Calculated properties

compound & space group & case & functional & result \\
\hline
VMoSSeTe$_{2}$ & P3m1, #156 & 1:1 superlattice & r2SCAN+rVV10 & computed band gap 0.00 eV \\
IrPt & P-3m1 & 4 + 4 superlattice & DFT (PBE) & density of states within about 0.4 eV of the Fermi level 1.449 states/eV per atom \\